Simulation summary

α-cristobalite SiO2(101) surface with 4.9 single silanol groups per nm², band of the umbrella of CH3 bonded to O (2 modes per cell) at the reacting site after the step O-Hf(OMe)3* + H2O → O-Hf(OH)(OMe)2* + MeOH (earlier: Hf(OMe)4 monomer binds at O-H and loses OMe as MeOH), in-plane cell area of 1.6 nm² by PBEsol (remark: not checked against measurements; the product may have lower forms) -> IR intensity per cell with the field normal to the surface 0.5 km/mol